Computed values

crystal & case & theory & remark & result \\
\hline
(111)-oriented CoSi2 with a bare surface ending in the atomic planes Si, Co, Si & C atom (bonded to H, 2 C and Mg; one of 3 alike) of intact adsorbed MgCp2, coverage 0.91 per nm² & PBEsol ΔSCF on r2SCAN+rVV10 geometries & its lab check passed, but had no case like this; partly dissociated, with a bond stretched by over 18% & core-level C 1s binding energy (from the Fermi level, calibrated to one measured line) 284.63 eV \\
LiNbO3-type LiTaO3 & point defect Mo_i, with the pure elements as reservoirs & rev-vdW-DF2 with HSE06 band edges & a lower state may be missing; an unsure finite-size correction; the guest may have taken a host atom's site; not checked against measurements & formation energy with Fermi level in mid gap -0.71 eV; most stable charge with Fermi level in mid gap 5 e \\
amorphous In-Ga-Zn-O (In:Ga:Zn = 1:1:2) & In atom (bonded to 5 O; 2.77 Å from the defect) at interstitial H (charge +1; as a hydroxyl; nearest metals Zn at 2.6 Å, In at 2.6 Å, In at 2.8 Å, Zn at 2.8 Å and Ga at 3.0 Å) & HSE06 on r2SCAN geometries & such values missed their lab check, which had only other elements; a learned potential made the glass & quadrupole coupling C_Q of ¹¹⁵In 145 MHz \\
single W adatom on monolayer h-BN & unreacted with the surface & rev-vdW-DF2 & the same calculation in r2SCAN+rVV10 missed its lab check & binding energy against the free atom (positive if bound) 0.35 eV \\